Computed values

crystal & symmetry & theory & remark & top zone-centre optical mode [cm⁻¹] \\
\hline
orthorhombic Co₂Pt₆Ni & Fmmm & PBEsol & without LO-TO splitting & 254 \\